First-principles data

[r2SCAN] AgSiAsS4 (P21, #4): heat of formation = -0.41 eV per atom
[r2SCAN] GeV4O10 (P42/mnm, #136): heat of formation = -2.45 eV per atom